Simulation summary

HSE06 + Boltzmann transport with a constant relaxation time run on LiPt (P-6m2), r2SCAN lattice parameters and atomic positions (remark: the same calculation in r2SCAN missed its lab check on Hall coefficients for a constant mean free path; the mean Hall coefficient's sign depends on the scattering that is assumed; so anisotropic that a polycrystal's value can lie far from the mean) finished: ordinary Hall effect (OHE) coefficient in a weak a-axis magnetic field at 295 K (negative for electrons) = -0.719 ×10⁻¹⁰ m³/C, initial slope dρ_H/dB of the ordinary Hall resistivity at 295 K for B ∥ c (negative if electron-like) = 1.92 ×10⁻¹⁰ m³/C, direction-averaged ordinary low-field Hall coefficient RH at 295 K (negative for electrons) = 0.161 ×10⁻¹⁰ m³/C
HSE06 + Boltzmann transport with a constant mean free path run on Pd3Bi (Pmma), r²SCAN geometry, cell setting with c < b < a (remark: the same calculation in r2SCAN missed its lab check; a component's sign depends on the scattering that is assumed) finished: ordinary Hall effect (OHE) coefficient in a weak a-axis magnetic field at 295 K (negative for electrons) = 0.792 ×10⁻¹⁰ m³/C, ordinary RH (B ∥ b, B → 0, 295 K) = -2.88 ×10⁻¹⁰ m³/C, initial slope dρ_H/dB of the ordinary Hall resistivity at 295 K for B ∥ c (negative if electron-like) = 0.739 ×10⁻¹⁰ m³/C, direction-averaged ordinary low-field Hall coefficient RH at 295 K (negative for electrons) = -0.449 ×10⁻¹⁰ m³/C
r2SCAN with spin–orbit coupling + Boltzmann transport with a constant relaxation time run on Pt3Ga (P4/mbm), r2SCAN lattice parameters and atomic positions (remark: the same calculation in r2SCAN missed its lab check on Hall coefficients for a constant mean free path; the mean Hall coefficient's sign depends on the scattering that is assumed) finished: ordinary Hall effect (OHE) coefficient in a weak a-axis magnetic field at 295 K (negative for electrons) = 2.58 ×10⁻¹⁰ m³/C, initial slope dρ_H/dB of the ordinary Hall resistivity at 295 K for B ∥ c (negative if electron-like) = 5.45 ×10⁻¹⁰ m³/C, direction-averaged ordinary low-field Hall coefficient RH at 295 K (negative for electrons) = 3.53 ×10⁻¹⁰ m³/C
r2SCAN with spin–orbit coupling + Boltzmann transport with a constant mean free path run on ScNi4Sn (F-43m), r2SCAN lattice parameters and atomic positions (remark: the same calculation in r2SCAN missed its lab check) finished: weak-field ordinary Hall coefficient at 295 K = 0.465 ×10⁻¹⁰ m³/C
r2SCAN + Boltzmann transport with a constant mean free path run on IrTe2 (C2), r2SCAN structure, axes b < a < c (remark: this method missed its lab check; without dispersion, so weakly bound layers or chains may lie too far apart; the mean Hall coefficient's sign depends on the scattering that is assumed; so anisotropic that a polycrystal's value can lie far from the mean) finished: direction-averaged ordinary low-field Hall coefficient RH at 295 K (negative for electrons) = 5.35 ×10⁻¹⁰ m³/C
HSE06 + Boltzmann transport with a constant relaxation time run on La2Te5 (Cmcm), structure optimized with r2SCAN, axes chosen so that b > c > a (remark: the same calculation in r2SCAN missed its lab check on Hall coefficients for a constant mean free path; without dispersion, so weakly bound layers or chains may lie too far apart; the mean Hall coefficient's sign depends on the scattering that is assumed; may not be converged; so anisotropic that a polycrystal's value can lie far from the mean; numerically unsure, as it hardly conducts in one direction) finished: ordinary Hall effect (OHE) coefficient in a weak a-axis magnetic field at 295 K (negative for electrons) = -25.8 ×10⁻¹⁰ m³/C, ordinary RH (B ∥ b, B → 0, 295 K) = 0.927 ×10⁻¹⁰ m³/C, initial slope dρ_H/dB of the ordinary Hall resistivity at 295 K for B ∥ c (negative if electron-like) = 3.47 ×10⁻¹⁰ m³/C, direction-averaged ordinary low-field Hall coefficient RH at 295 K (negative for electrons) = -7.14 ×10⁻¹⁰ m³/C
LAK + Boltzmann transport with a constant mean free path run on β-copper(II) selenide, structure optimized with r2SCAN, axes chosen so that c > b > a (remark: the same calculation in r2SCAN missed its lab check; a component's sign depends on the scattering that is assumed; so anisotropic that a polycrystal's value can lie far from the mean) finished: ordinary Hall effect (OHE) coefficient in a weak a-axis magnetic field at 295 K (negative for electrons) = 1.83 ×10⁻¹⁰ m³/C, ordinary RH (B ∥ b, B → 0, 295 K) = 7.46 ×10⁻¹⁰ m³/C, initial slope dρ_H/dB of the ordinary Hall resistivity at 295 K for B ∥ c (negative if electron-like) = 7.68 ×10⁻¹⁰ m³/C, direction-averaged ordinary low-field Hall coefficient RH at 295 K (negative for electrons) = 5.66 ×10⁻¹⁰ m³/C
PBEsol + Boltzmann transport with a constant relaxation time run on CaIr2Ge2 (I4/mmm), r2SCAN lattice parameters and atomic positions (remark: the same calculation in r2SCAN missed its lab check on Hall coefficients for a constant mean free path) finished: ordinary Hall effect (OHE) coefficient in a weak a-axis magnetic field at 295 K (negative for electrons) = 3.82 ×10⁻¹⁰ m³/C, initial slope dρ_H/dB of the ordinary Hall resistivity at 295 K for B ∥ c (negative if electron-like) = -0.258 ×10⁻¹⁰ m³/C, direction-averaged ordinary low-field Hall coefficient RH at 295 K (negative for electrons) = 2.46 ×10⁻¹⁰ m³/C
r2SCAN + Boltzmann transport with a constant relaxation time run on L12 TiPt3 (Pm-3m), r2SCAN lattice parameters and atomic positions (remark: this method missed its lab check on Hall coefficients for a constant mean free path; the mean Hall coefficient's sign depends on the scattering that is assumed; may not be converged) finished: weak-field ordinary Hall coefficient at 295 K = 13.8 ×10⁻¹⁰ m³/C
r2SCAN + Boltzmann transport with a constant relaxation time run on YAuSn (P63mc), r2SCAN structure (remark: this method missed its lab check on Hall coefficients for a constant mean free path; the mean Hall coefficient's sign depends on the scattering that is assumed) finished: ordinary Hall effect (OHE) coefficient in a weak a-axis magnetic field at 295 K (negative for electrons) = 129 ×10⁻¹⁰ m³/C, initial slope dρ_H/dB of the ordinary Hall resistivity at 295 K for B ∥ c (negative if electron-like) = 203 ×10⁻¹⁰ m³/C, direction-averaged ordinary low-field Hall coefficient RH at 295 K (negative for electrons) = 154 ×10⁻¹⁰ m³/C
PBEsol + Boltzmann transport with a constant mean free path run on LuSn2 (Cmcm), relaxed using the r2SCAN functional, c the shortest axis and b the longest (remark: the same calculation in r2SCAN missed its lab check; the mean Hall coefficient's sign depends on the scattering that is assumed) finished: ordinary Hall effect (OHE) coefficient in a weak a-axis magnetic field at 295 K (negative for electrons) = 0.561 ×10⁻¹⁰ m³/C, ordinary RH (B ∥ b, B → 0, 295 K) = -0.450 ×10⁻¹⁰ m³/C, initial slope dρ_H/dB of the ordinary Hall resistivity at 295 K for B ∥ c (negative if electron-like) = 0.160 ×10⁻¹⁰ m³/C, direction-averaged ordinary low-field Hall coefficient RH at 295 K (negative for electrons) = 0.090 ×10⁻¹⁰ m³/C
LAK + Boltzmann transport with a constant relaxation time run on LaPtSn (P-62m), r2SCAN structure (remark: the same calculation in r2SCAN missed its lab check on Hall coefficients for a constant mean free path; the mean Hall coefficient's sign depends on the scattering that is assumed; so anisotropic that a polycrystal's value can lie far from the mean) finished: ordinary Hall effect (OHE) coefficient in a weak a-axis magnetic field at 295 K (negative for electrons) = -1.83 ×10⁻¹⁰ m³/C, initial slope dρ_H/dB of the ordinary Hall resistivity at 295 K for B ∥ c (negative if electron-like) = 7.80 ×10⁻¹⁰ m³/C, direction-averaged ordinary low-field Hall coefficient RH at 295 K (negative for electrons) = 1.38 ×10⁻¹⁰ m³/C
LAK + Boltzmann transport with a constant mean free path run on Zr2Ir (I4/mcm), r2SCAN lattice parameters and atomic positions (remark: the same calculation in r2SCAN missed its lab check; the lattice has imaginary phonons at 295 K in one or more functionals; the mean Hall coefficient's sign depends on the scattering that is assumed) finished: ordinary Hall effect (OHE) coefficient in a weak a-axis magnetic field at 295 K (negative for electrons) = -0.113 ×10⁻¹⁰ m³/C, initial slope dρ_H/dB of the ordinary Hall resistivity at 295 K for B ∥ c (negative if electron-like) = -1.83 ×10⁻¹⁰ m³/C, direction-averaged ordinary low-field Hall coefficient RH at 295 K (negative for electrons) = -0.685 ×10⁻¹⁰ m³/C
PBEsol + Boltzmann transport with a constant mean free path run on LaRh2P2 (P4/nmm), r2SCAN lattice parameters and atomic positions (remark: the same calculation in r2SCAN missed its lab check; so anisotropic that a polycrystal's value can lie far from the mean) finished: ordinary Hall effect (OHE) coefficient in a weak a-axis magnetic field at 295 K (negative for electrons) = 6.20 ×10⁻¹⁰ m³/C, initial slope dρ_H/dB of the ordinary Hall resistivity at 295 K for B ∥ c (negative if electron-like) = 4.60 ×10⁻¹⁰ m³/C, direction-averaged ordinary low-field Hall coefficient RH at 295 K (negative for electrons) = 5.67 ×10⁻¹⁰ m³/C
r2SCAN + Boltzmann transport with a constant mean free path run on SrAu2Si2 (I4/mmm), r2SCAN lattice parameters and atomic positions (remark: this method missed its lab check; the bands' parts of the mean Hall coefficient nearly cancel, so unequal scattering could change even its sign) finished: ordinary Hall effect (OHE) coefficient in a weak a-axis magnetic field at 295 K (negative for electrons) = 0.388 ×10⁻¹⁰ m³/C, initial slope dρ_H/dB of the ordinary Hall resistivity at 295 K for B ∥ c (negative if electron-like) = -1.26 ×10⁻¹⁰ m³/C, direction-averaged ordinary low-field Hall coefficient RH at 295 K (negative for electrons) = -0.162 ×10⁻¹⁰ m³/C
LAK + Boltzmann transport with a constant mean free path run on BaZnSn (P6_3/mmc), r2SCAN lattice parameters and atomic positions (remark: the same calculation in r2SCAN missed its lab check; the mean Hall coefficient's sign depends on the scattering that is assumed; so anisotropic that a polycrystal's value can lie far from the mean) finished: ordinary Hall effect (OHE) coefficient in a weak a-axis magnetic field at 295 K (negative for electrons) = -43.2 ×10⁻¹⁰ m³/C, initial slope dρ_H/dB of the ordinary Hall resistivity at 295 K for B ∥ c (negative if electron-like) = 17.2 ×10⁻¹⁰ m³/C, direction-averaged ordinary low-field Hall coefficient RH at 295 K (negative for electrons) = -23.0 ×10⁻¹⁰ m³/C